When a (11-20) slab of PdNiGe (space group P3m1, #156) (film 8.1 angstroms in thickness) is calculated with GGA-PBE, the work function is 4.78 eV. When the (100) surface of TaNbC2 (space group C2/m) (6.3 Å film) is calculated with GGA-PBE, the mean nearest-neighbor separation is 2.134 Å, the distance between the top and bottom atomic planes of the slab is 4.754 Å and the shortest interatomic distance is 2.084 Å. We ran PET-OMAD-S (machine-learned potential) on the (100) surface of Hf2Al3 (space group Fdd2) (9.5 Å film) and found that its specific surface energy is 1.85 J/m2. When a neutral P vacancy (site 2 of 5) in Ga6P5As (space group P3m1) (36-atom cell, from the pure elements) is calculated with MACE-MPA-0+D3(BJ) (machine-learned potential), the defect formation enthalpy ΔHf is 2.69 eV. We ran vdW-DF-C09 on LuAsS4 (space group I4_1/amd, #141) and found that its N(E) within ~0.4 eV of EF is 0.213 states/eV per atom. When K5Ba2Sb3 (space group I4/mmm, #139) is calculated with r²SCAN+D3(BJ)-ATM (remark: doubtful: it includes the strain energy of another functional's geometry), the E_form is -0.79 eV atom⁻¹. When a (110) slab of zinc-blende gallium antimonide (space group F-43m, #216) (film 13.2 angstroms in thickness) is calculated with PW91 (remark: doubtful: it includes the strain energy of another functional's geometry), the specific surface energy is 0.48 J/m2. When rutile vanadium dioxide (space group P4_2/mnm, #136) is calculated with LDA, the net magnetization is 0.32 μ_B/atom.